1. MnB2O4 in Pbcn: r2SCAN+U theoretical band gap 4.10 eV
2. CeLuO3 in #62: r2SCAN (remark: the magnetic order is undecided) magnetic moment 0.20 μB/atom
3. Fe3Rh in #225: PBE formation energy -0.02 eV/atom
4. NaGd5S8 in #82: PBE formation energy -2.01 eV/atom